First-principles data

formula, space group, theory, remark, result
tetragonal Cs2TeCl2Br4, I4/mmm, r2SCAN, without LO-TO splitting, highest zone-center phonon 251 cm-1
orthorhombic Ti3Ir, Immm, PBEsol, -, density of states within about 0.2 eV of the Fermi level 1.042 states/eV per atom; mean Fermi velocity 2.797 10⁵ m/s; shear modulus (Hill average) 82.38 GPa; Young's modulus (Hill average) 213.5 GPa; Poisson's ratio (Hill average) 0.296; longitudinal speed of sound in a polycrystal 5.558 km/s